Computed values

CsAuTeSe₂ (C2/c)
functional: PBEsol
bulk modulus: 17 GPa

In₆GaAlSb₈ (R3m)
functional: PBEsol
bulk modulus: 45 GPa

V3CuN (Pm-3m)
functional: PBEsol
bulk modulus: 236 GPa

Cd₂Zn₄S₂TeSe₃ (C2)
functional: SevenNet-l3i5+D3(BJ) (machine-learned potential)
bulk modulus: 59 GPa

NbVW2 (Fm-3m)
functional: HSE06
bulk modulus: 258 GPa

SrAuZn₂Sn (I4mm)
functional: PBEsol
bulk modulus: 66 GPa

Na2AlH5 (P4/mmm)
functional: PBEsol
bulk modulus: 25 GPa

ScRhCu₂ (I4/mmm)
functional: PET-OMat-S (machine-learned potential)
bulk modulus: 133 GPa

BaSrAlGe (Amm2)
functional: HSE06
bulk modulus: 30 GPa

NbNi₄ (I4/m)
functional: PBEsol
bulk modulus: 231 GPa

La₇In (Fm-3m)
functional: r2SCAN
bulk modulus: 29 GPa

LiYPdSi (F-43m)
functional: SevenNet-0 (machine-learned potential)
bulk modulus: 89 GPa